Computed values

## La2Pd3Si5 (Ibam, No. 72)
r²SCAN results
Si p partial density of states at the Fermi level: 0.103 per eV per atom of any kind